According to r²SCAN ΔSCF on r²SCAN+rVV10 geometries, a surface Mo atom (bonded to 10 Mo, and to Si of the adsorbate; level with the adsorbate-free surface's top heavy atom) beside reacted SiH2Cl2 (split into SiH2 (on Mo) and 2 × Cl (on Mo)) on bare Mo(110) (coverage 0.89 per nm²) (remark: its lab check passed, but had no case like this; other products may be lower) has a core-level Mo 3d5/2 binding energy (from the Fermi level, calibrated to one measured line) of 227.56 eV, a core-level Mo 3d5/2 binding-energy shift (relative to the substrate's own line) of -0.33 eV, an initial-state part of the Mo 3d5/2 shift (relative to the substrate's own line) of -0.28 eV and a final-state (screening) part of the Mo 3d5/2 shift (relative to the substrate's own line) of -0.05 eV.